{"compound": "Hf2Nb2N3", "space_group": "R3m", "method": "PET-OMat-S (machine-learned potential)", "elastic modulus C44 [GPa]": 81.13, "Poisson's ratio νH in the Hill approximation": 0.312, "longitudinal wave velocity of the polycrystalline aggregate [km s⁻¹]": 5.691, "speed of sound (shear waves, polycrystal) [km s⁻¹]": 2.975, "elastic Debye temperature θD [K]": 423.1}
{"compound": "Hg2ZnS2Se", "space_group": "No. 44", "method": "PET-OMat-S (machine-learned potential)", "modulus of rigidity (Hill average) [GPa]": 19.90, "E_Hill [GPa]": 52.86}
{"compound": "copper gallium oxide (CuGaO2)", "space_group": "No. 99", "method": "SCAN", "D(E) averaged from about 0.2 eV below to about 0.2 eV above EF [states/eV per atom]": 0.349}
{"compound": "Mg3Zr2O7", "space_group": "No. 139", "method": "PBEsol", "conduction-band effective mass [m0]": 0.33}